Within RPBE, a 3-atom Al cluster on TiN(111) terminated by a complete NH layer at the positions of the next N layer (best structure from the search, no reaction with the substrate) (remark: the same calculation in r2SCAN+rVV10 missed its lab check; an idealized termination) is found to have an energy per atom to break the cluster up completely into isolated adatoms on the surface of -0.20 eV, a single-atom removal energy, referenced to an isolated adatom on the surface of -0.33 eV, an energy per atom above the bulk-metal reference of 0.52 eV and an E_b/n relative to isolated gas-phase atoms (positive = bound) of 2.64 eV.

Ag_4 on the (101) surface of α-cristobalite SiO2 bearing 4.9 F atoms per nm² (best structure from the search, no reaction with the substrate) was studied in PBEsol (remark: the same calculation in r2SCAN+rVV10 missed its lab check), where its energy per atom to break the cluster up completely into isolated adatoms on the surface equals 1.34 eV, its single-atom removal energy, referenced to an isolated adatom on the surface equals 2.27 eV, its energy per atom above the bulk-metal reference equals 1.69 eV, its E_b/n relative to isolated gas-phase atoms (positive = bound) equals 1.40 eV and its E_2 + E_2 − E_N (adsorbed clusters, N the total number of atoms) equals 1.38 eV.